We ran HSE06 on r2SCAN geometries on an In atom (bonded to 6 O; 3.78 Å from the defect) at interstitial H (charge +1; as a hydroxyl; nearest metals Ga at 2.5 Å, In at 2.6 Å, In at 2.9 Å, In at 3.0 Å and In at 3.1 Å) in amorphous In-Ga oxide (In:Ga = 3:1) (remark: such values missed their lab check, which had only other elements; a learned potential made the glass) and found that its nuclear quadrupole interaction constant C_Q(¹¹⁵In) is 295 MHz.
We ran PBEsol on HSE06 geometries on an O vacancy (charge 0; 2.9 Å into the amorphous SiO2 from the interface; nearest its centre are O at 2.6 Å, O at 2.6 Å and O at 2.7 Å) in a stack of a-SiO2/a-InGaZnO4 stack (model 2) (remark: atoms' shifts narrowly missed their lab check; one small model of the interface; includes a wider rearrangement of the stack; atoms move off their sites; the carrier is trapped on other atoms nearby) and found that its initial-state Si 2p BE with the defect minus that without it, for one atom 3.0 Å from the defect center is -0.27 eV, its initial-state O 1s BE with the defect minus that without it, for one atom 3.0 Å from the defect center is 0.15 eV, its initial-state O 1s core-electron binding energy shift (ΔCEBE) induced by the defect on one atom lying 3.1 Å from its centre, the lower in value of 2 classes at that radius is -0.39 eV, its initial-state O 1s core-electron binding energy shift (ΔCEBE) induced by the defect on one atom lying 3.1 Å from its centre, the higher in value of 2 classes at that radius is 0.11 eV, its initial-state O 1s BE with the defect minus that without it, for one atom 3.3 Å from the defect center is -0.15 eV and its initial-state Si 2p BE with the defect minus that without it, for one atom 3.3 Å from the defect center is -0.49 eV.
We ran optB86b-vdW on r2SCAN geometries on silver on the ruthenium site in RuSi (space group Pm-3m) (remark: not checked against measurements; may not be converged with the cell's size) and found that its dissolution energy of Ag with elemental bulk Ag and Ru as reference states is 3.66 eV.
When a C vacancy with added 2 H near the interface of SiO2 on the polar faces of 4H-SiC (3.8 Å into the 4H-SiC from interface 1, the Si face, (0001), of 4H-SiC against SiO2) is calculated with HSE (remark: one site in one model), the net spin moment of the cell at charge 0 is 0.00 Bohr magnetons.
We ran r2SCAN+rVV10 on the band of the antisymmetric deformation of CH3 bonded to Ge (2 modes per cell) at the reacting site before the step CH3* + H* → CH4(g) (at two bonded surface atoms (Ge-CH3 and Ge-H)) on (110)-oriented silicon with hydrogen surface termination outside the reaction site (1.3 nm² cell) and found that its intensity-weighted mean harmonic frequency is 1437 cm^-1 and its harmonic wavenumber with deuterium substituted for hydrogen is 1039 cm^-1.
We ran r2SCAN+rVV10//rev-vdW-DF2 on TiBr2* + H* → TiBr* + HBr* on Si/Ti-terminated C54-type TiSi2(131) (a < b < c setting) (remark: the same calculation in rev-vdW-DF2 missed its lab check; no saddle, and the path may rise further) and found that its maximum energy along the proposed reaction path, relative to the separately adsorbed reactants is 2.75 eV.
We ran HSE06 on r2SCAN geometries on a Zn atom (neighbours O at 1.87, 1.91 and 1.93 Å; nearest metal Zn at 2.79 Å; 2.8 Å from the defect) at an O vacancy (charge +2; the missing O was bonded to 4 Zn; nearest metals Zn at 2.0 Å, Zn at 2.4 Å, Zn at 2.8 Å, Zn at 2.8 Å and Zn at 3.1 Å) in amorphous In-Zn oxide (In:Zn = 1:2) (remark: such values missed their lab check; a learned potential made the glass; includes a lasting rearrangement of the glass) and found that its ⁶⁷Zn NMR quadrupolar coupling parameter C_Q is 53.9 MHz and its η_Q is 0.04.
When an O atom (bonded to 3 Ga; 3.63 Å from the defect) at interstitial H (charge -1; as H on metal; nearest metals Ga at 1.5 Å, Zn at 2.4 Å, Ga at 2.5 Å, Ga at 2.9 Å and Ga at 3.3 Å) in amorphous Ga-Zn oxide (Ga:Zn = 2:1) is calculated with LAK on r2SCAN geometries (remark: such values missed their lab check; a learned potential made the glass; usually not the lowest form at this charge), the ¹⁷O quadrupole coupling C_Q (eQV_zz/h) is 4.74 MHz.
We ran PBEsol on r2SCAN geometries on a PKA on the S sublattice of MoS2 (2H polytype, bonded to 3 Mo, 150-atom cell at 0 K, at r2SCAN+rVV10's lattice, kicked along [0.8 -1 0.2 -0.14], 60° from pointing at a bonded neighbour, on a line that passes 1.4 Å from the S atom 2.8 Å ahead, one trajectory after a recoil of 13.1 eV) (remark: not checked against measurements) and found that its trajectory maximum of E_pot − E_pot(perfect crystal) is 9.72 eV.
We ran r2SCAN + one-dimensional multiphonon theory with HSE06 coupling on S on C's site next to a vacancy of C in C (space group Fd-3m) (net spin 0 μB at charge 0 and 1 μB at charge -1) (remark: other routes probably dominate; such values missed their lab check badly, and real capture can be far faster) and found that its electron trapping cross-section at 300 K, direct multiphonon mechanism, trap charge 0 before capture is 7.6e-22 cm².
When the vacancy–copper complex (v(O)–Cu(Zn)) in ZnO (charge 0, spin 1/2, about Cs symmetry, nucleus: Zn with 3 O at 2.00 to 2.01 Å, 2.99 Å from the atom with the most spin) is calculated with DD-PBE0 on HSE06 geometries (remark: this charge is never the stable one), the quadrupole coupling constant of ⁶⁷Zn is 5.07 MHz and the Voronoi spin population of the atom is 0.000 electrons.
We ran RPBE//rev-vdW-DF2 on the reaction Rh(C2H4)2(Cp)* → Rh(C2H4)2* + (Cp)* on Rh(111) precovered with 5.1 O per nm² (1.57 nm² cell) (remark: the clean surface's value is doubtful; only an estimate, as no saddle converged) and found that its change in apparent activation energy relative to the clean surface, both measured from the gas phase is 0.77 eV.